The etch step (*O)2SiF2 + HCl(g) → (*O)SiClF2 + *OH (HCl breaking the Si-O back bond; once the site has reacted with 1 HF) on silanol-terminated alpha-cristobalite SiO₂ (101) surface, 4.9 OH nm⁻², all single silanols (1.63 nm² cell) was studied in HSE06-D3(BJ)//r²SCAN+rVV10 (remark: not checked against measurements), where its E_ads before reaction (negative = bound) equals -0.50 eV, its reaction energy ΔE_r from the isolated reactants to the product equals 0.22 eV and its best-site reaction energy, ΔE_r, with the separated reactants as the zero of energy equals 0.03 eV.